DFT results

W2Mo [C2/m], (100) surface, 19.1 Å film by DFT-LDA (remark: doubtful: it includes the strain energy of another functional's geometry) -> surface energy σ 4.0 J m⁻²
NiPtGeSi [P2_1/m, monoclinic], (010) surface plane, 7.0 Å film by GGA-PBEsol -> surface energy σ 1.7 J m⁻²
AlIn2As2Sb [Imm2, orthorhombic], (100) surface plane, 6.5 Å film by SevenNet-l3i5 (machine-learned potential) -> surface energy σ 0.4 J m⁻²
Ag-Cu-Ni-Sn compound AgCuNiSn [F-43m, cubic], (110) surface plane, 6.7 Å film by r2SCAN meta-GGA -> surface energy σ 1.0 J m⁻²
Nb-Bi compound NbBi [I4_1md, tetragonal], (110) surface plane, 8.2 Å film by AM05 (remark: doubtful: it includes the strain energy of another functional's geometry) -> surface energy σ 0.9 J m⁻²
lutetium fluoride LuF3 [P-3m1, trigonal], (10-10) surface plane, 16.5 Å film by GGA-PBEsol (remark: doubtful) -> surface energy σ 0.4 J m⁻²
hafnium zirconium oxide HfZrO4 [P2_1, monoclinic], (100) surface plane, 10.1 Å film by SevenNet-l3i5+D3(BJ) (machine-learned potential) -> surface energy σ 1.9 J m⁻²
YSc2N3 [Immm], (010) surface, 7.0 Å film by GGA-PBE -> surface energy σ 1.1 J m⁻²
CdZnO2 [R3m], (11-20) surface, 6.9 Å film by GGA-PBE -> surface energy σ 0.6 J m⁻²
hexagonal La2O2S, (11-20) surface plane, 8.0 Å film by GGA-PBEsol -> surface energy σ 1.0 J m⁻²
B2 AuMg [Pm-3m, cubic], (110) surface plane, 11.5 Å film by GGA-PBEsol -> surface energy σ 1.0 J m⁻²
indium gallium aluminum phosphide InGaAlP3 [P3m1, trigonal], (11-20) surface plane, 5.9 Å film by DFT-LDA (remark: doubtful: it includes the strain energy of another functional's geometry) -> surface energy σ 1.0 J m⁻²
wurtzite AlAs [P6_3mc, hexagonal], (10-10) surface plane, 13.9 Å film by r2SCAN+D4 (remark: doubtful: it includes the strain energy of another functional's geometry) -> surface energy σ 0.9 J m⁻²
W2MoGeSi5 [Cm], (010) surface, 4.6 Å film by GGA-PBEsol -> surface energy σ 2.3 J m⁻²
magnesium zinc selenide MgZn2Se3 [Imm2, orthorhombic], (010) surface plane, 6.1 Å film by TPSS (remark: doubtful: it includes the strain energy of another functional's geometry) -> surface energy σ 0.3 J m⁻²
In-Ga compound InGa [Pm-3m, cubic], (110) surface plane, 12.5 Å film by DFT-LDA (remark: doubtful: it includes the strain energy of another functional's geometry) -> surface energy σ 0.6 J m⁻²
chalcopyrite AlAgTe2, (110) surface plane, 6.6 Å film by DFT-LDA -> surface energy σ 0.4 J m⁻²
zirconium titanium nitride ZrTiN2 [P4/mmm, tetragonal], (110) surface plane, 11.1 Å film by GGA-PBE -> surface energy σ 1.2 J m⁻²
L1₁-ordered CuPt, (11-20) surface plane, 5.4 Å film by GGA-PBEsol -> surface energy σ 2.2 J m⁻²
Cd5S3SeTe [R3m], (11-20) surface, 6.4 Å film by r2SCAN meta-GGA (remark: doubtful: it includes the strain energy of another functional's geometry) -> surface energy σ 0.4 J m⁻²
yttrium fluoride YF3 [P-3m1, trigonal], (10-10) surface plane, 6.8 Å film by GGA-PBEsol -> surface energy σ 0.3 J m⁻²
palladium sulfide Pd4S [P-42_1c, tetragonal], (100) surface plane, 10.4 Å film by GGA-PBE -> surface energy σ 1.3 J m⁻²
CaCl2-type CaBr2 [Pnnm, orthorhombic], (001) surface plane, 10.8 Å film by PBE+D3(BJ) (remark: doubtful: it includes the strain energy of another functional's geometry) -> surface energy σ 0.5 J m⁻²
rhombohedral Bi, (0001) surface plane, 15.5 Å film by GGA-PBE (remark: doubtful: it includes the strain energy of another functional's geometry) -> surface energy σ 0.2 J m⁻²; vs expt.: Bi (phase not stated): mean surface energy 0.5 J/m² (513 K)
lithium silver chloride LiAgCl2 [R-3m, rhombohedral], (11-20) surface plane, 3.7 Å film by GGA-PBE (remark: doubtful: it includes the strain energy of another functional's geometry) -> surface energy σ 0.0 J m⁻²
Ni2GeSi [Pmc2_1, orthorhombic], (010) surface plane, 11.3 Å film by optB86b-vdW (remark: doubtful: it includes the strain energy of another functional's geometry) -> surface energy σ 2.2 J m⁻²
Ni-Cu compound Ni2Cu5 [C2/m, monoclinic], (100) surface plane, 4.1 Å film by r2SCAN meta-GGA -> surface energy σ 2.0 J m⁻²
Zn5S3SeTe [Imm2, orthorhombic], (010) surface plane, 3.9 Å film by PET-OMAD-S+D3(BJ) (machine-learned potential) -> surface energy σ 0.6 J m⁻²
rutile-type SiO2, (110) surface plane, 6.0 Å film by non-SCC DFTB (tight binding) -> surface energy σ 0.6 J m⁻²; vs expt.: SiO2 (amorphous): mean surface energy 0.26 J/m² (296 K, total surface energy (enthalpy), heat of solution)
MgGeP2 [Pna2_1, orthorhombic], (010) surface plane, 12.2 Å film by PET-MAD-S 1.6 (machine-learned potential) -> surface energy σ 0.7 J m⁻²
Ta-W compound TaW3 [Cmmm, orthorhombic], (010) surface plane, 4.5 Å film by EAM (force field) -> surface energy σ 2.4 J m⁻²
AlB2P2Sb [P3m1, trigonal], (11-20) surface plane, 5.4 Å film by SevenNet-0 (machine-learned potential) -> surface energy σ 0.5 J m⁻²